Computed values

formula  symmetry  system  theory  remark  result  observed
Ta3V2Mo4  #164  -  DFT (PBEsol)  doubtful  N(E) within ~0.2 eV of E_F 0.778 states/eV per atom  -
Hf2RePt  #123  -  DFT (PBEsol)  -  enthalpy of formation -0.74 eV per atom  -
C16H8Br2As2O2  P21/c  -  r²SCAN+D3(BJ)  doubtful: the cells may differ in a second way, such as a distortion that only some of them made, so their differences needn't come from the stated change  enthalpy of formation -0.04 eV per atom  -
Al6Se5S  #156  (0001)-plane biaxial strain: -3%  DFT-LDA  -  theoretical lowest direct bandgap 2.380 eV  -
B2Al2NP3  #156  +1% [11-20] uniaxial strain  DFT (r2SCAN)  -  ⟨ε_⊥⟩ -0.163 %  -
KRb5Ag2Br4  #12  -  DFT (PBEsol)  -  bulk elastic modulus 12 GPa  -
ZrTiVN3  P3m1  -1.5% biaxial strain in the (11-20) plane  DFT (r2SCAN)  -  unit-cell parameter a 3.043 angstrom; lattice parameter c 7.308 angstrom; ρ 6.489 g/cm³; mean nearest-neighbour (NN) spacing 2.103 angstrom; shortest Zr–neighbor distance in the first coordination shell 2.201 angstrom; longest Zr–neighbour distance in the first coordination sphere 2.246 angstrom  -
cesium hexafluororhenate(IV)  #164  (0001)-plane biaxial strain: -0.75%  OFR2  -  theoretical energy band gap 1.93 eV  -
NiAg2Sn3  #156  -  DFT (r2SCAN)  -  enthalpy of formation 0.25 eV per atom  -
Fe4N3  #139  FM state  rMS-RPBEl  -  magnetic moment per atom 1.14 Bohr magnetons per atom  -
ZrNi7  #187  -  hybrid DFT (HSE06)  doubtful: the cell isn't fully relaxed  theoretical energy band gap 0.00 eV  -
tin telluride  #221  -  DFT (PBEsol)  -  enthalpy of formation -0.09 eV per atom  SnTe (Fm-3m): formation enthalpy -59.4 kJ/mol